Compound, Symmetry, Functional, Result
LaPd2Ag, Pmmn, DFT-r2SCAN, field gradient Vzz (La) -7.25 ×10²¹ V/m²; field gradient's asymmetry (La) 0.04; quadrupole coupling size (La) 36.1 MHz; highest NQR line (La) 7.73 MHz; field gradient Vzz (Pd) 7.27 ×10²¹ V/m²; field gradient's asymmetry (Pd) 0.35
magnesium tungsten oxide, Pbcn, DFT-r2SCAN, cohesive energy with spin-orbit coupling 6.04 eV/atom
ordered Rb0.5Na0.5TlI2, P2/m, r2SCAN+rVV10, hole mass (at 8° from the normal to the ab plane) 0.66 m_e; hole mass (at 8° from a) 1.4 m_e; hole mass (along b) 1.7 m_e
CuCa2O2Br, R-3m, DFT-r2SCAN, quadrupole coupling size (Cu) 52.5 MHz; highest NQR line (Cu) 26.3 MHz; field gradient Vzz (O) 5.21 ×10²¹ V/m²; field gradient's asymmetry (O) 0.00; quadrupole coupling size (O) 3.23 MHz; highest NQR line (O) 0.968 MHz
WNb3, Fm-3m, DFT-r2SCAN, states at the Fermi level per eV per atom of its element (Nb 4d) 0.96; states at the Fermi level per eV per atom of its element (W 5d) 0.75
6H-perovskite MgBa3Sb2O9, -, r2SCAN with spin–orbit coupling, valence spin splitting 0.00 meV; valence spin splitting coefficient α 0.00 eV Å; conduction spin splitting 0.00 meV; conduction spin splitting coefficient α 0.00 eV Å
SnAlCa, Pnma, DFT-r2SCAN, mean Bader basin volume (Ca) 15.2 Å³; mean Bader basin volume (Al) 20.4 Å³; mean Bader basin volume (Sn) 39.5 Å³
Na2TiSb2S6, C2/m, DFT-r2SCAN, nearest neighbours (Ti–S) 2.44 Å; nearest neighbours (Sb–S) 2.66 Å; nearest neighbours (Na–S) 2.86 Å